formula, system, functional, mean Born dynamical charge of Fe [e], mean Born dynamical charge of Hf [e], mean Born dynamical charge of O [e]
"HfO2 with the monoclinic P21/c structure, Fe acceptors on 6.25% of the cation sublattice, O-site vacancies (1.56%) providing charge compensation", "fully relaxed, single Hf30Fe2O63 SQS", r2SCAN+rVV10, 3.61, 5.13, -2.56